{"formula": "La₂MgC", "sg": "P6₃/mmc, no. 194", "xc": "r²SCAN", "volume [Å³ per atom]": 28}
{"formula": "La₃Ga₄Ge", "sg": "I4/mcm, no. 140", "xc": "r²SCAN", "volume [Å³ per atom]": 25}
{"formula": "BaAcAsTe", "sg": "R3m, no. 160", "xc": "r²SCAN+rVV10", "volume [Å³ per atom]": 38}
{"formula": "K₂LiIF₆", "sg": "P1̄, no. 2", "xc": "r²SCAN", "volume [Å³ per atom]": 17}